Computed values

Compound; Symmetry; System; Functional; Remark; Result
CaPd₄Bi₂; P4₂/mnm; (100) surface plane, 12.0 Å film; DFT-PBEsol; -; surface energy per unit area 0.84 J/m²
triclinic CaGe₂O₅; -; substitutional H on the O site (H_{O}) (site 1 of 5), 1 in 20; GAM; -; "net magnetic moment of the simulation cell (spin only) 0.999 Bohr magnetons; largest single-site spin moment (m_max) 0.278 Bohr magnetons"
AgAl₆; R3̄m; substitutional Pb on the Ag site (Pb_{Ag}), 1 in 4; DFT-HSE06; -; ΔE_sub 1.43 eV
Ba₄GeTeI₂; P2/m; -; SevenNet-l3i5 (machine-learned potential); -; "GH 9.00 GPa; Hill-averaged Young's modulus 23.56 GPa; Poisson's ratio (Voigt–Reuss–Hill average) 0.308; longitudinal acoustic velocity (polycrystalline average) 2.667 km s⁻¹; shear sound speed (polycrystalline) 1.404 km s⁻¹; ΘD (elastic) 130.8 K"
YIrSn; Pnma; (001) surface, 11.9 Å film; DFT-r2SCAN; -; work function φ 3.35 eV
Ta₂Ir₂AlSb; I4̄2d; (110) surface plane, 4.3 Å film; DFT-r2SCAN; -; "mean NN distance 2.502 Å; extent of the slab's atomic coordinates along the surface normal 2.917 Å; shortest interatomic contact 2.441 Å"
SnPt₂O₆; -; neutral Pt-site vacancy (V_{Pt}) in a sheet, 27-atom cell; DFT-r2SCAN; doubtful; calculated widest gap in the density of states around EF 1.337 eV
Ca₃Pd₇Ag₂; C2/m; neutral Ag-site vacancy (V_{Ag}), 36-atom cell, from the pure elements; r²SCAN+SOC; doubtful: it includes the strain energy of another functional's geometry; E_form 0.79 eV
WMoS₂Te₂; P3̄m1; neutral Te-site vacancy (V_{Te}) (site 2 of 2), 48-atom cell; r²SCAN0; -; "calculated widest gap in the density of states around EF 0.338 eV; calculated HOMO-LUMO energy gap ΔEHL 0.338 eV"
MgCdZnSe3; Imm2; (010) surface, 6.2 Å film; HISS; -; ionization energy 6.53 eV
BaAl₂Te₄; P4/nbm; (101) surface plane, 10.5 Å film; DFT-r2SCAN; -; surface energy per unit area 0.46 J/m²
Co2CuSi2; P4/mbm; -; HISS; -; DOS within ~0.4 eV of EF 0.185 states/eV per atom